First-principles data

Within LC-ωPBE, Si dangling bond with two Si and one O back bonds near the Si(001)/HfSiO4 interface (0.7 Å into the Si from interface 1, the upper (001) face of Si against HfSiO4, total charge 0, reaction: among the atoms of Si• + HCl, a step that breaks O-Hf and O-H and forms Si-H and Si-Cl) (remark: one path at one site in one model; not checked against measurements) is found to have an energy of the final state relative to the neutral dangling bond alone and HCl in the gas of 0.06 eV.